Simulation summary

Formula; Symmetry; Case; Functional; Result
titanium (Ti); P63/mmc; one helium atom captured by a single vacancy, He next to 3 Ti; DFT-r2SCAN; "lowest of the three local vibrational mode energies of He (host atoms fixed) 27 meV; energy quantum of the second-highest of the three localised helium vibrations with the host held fixed 37 meV; highest He vibrational frequency ħω in the rigid-lattice approximation 52 meV"
ditantalum nitride (Ta2N); P-31m; migration of the He interstitial, at the highest saddle for diffusion in three dimensions, He next to 4 Ta and 3 N; DFT-r2SCAN; "energy ħω of the lower of the two He modes transverse to the diffusion path (frozen lattice) 80 meV; higher vibrational energy ħω of He perpendicular to the migration path (host atoms fixed) 102 meV"
tantalum (Ta); P42/mnm; He in an interstitial position (He_i), another low site, He next to 4 Ta, 1.83 Å from the nearest ideal Ta site; DFT-r2SCAN; "lowest of the three local vibrational mode energies of He (host atoms fixed) 36 meV; energy quantum of the second-highest of the three localised helium vibrations with the host held fixed 39 meV; highest He vibrational frequency ħω in the rigid-lattice approximation 75 meV"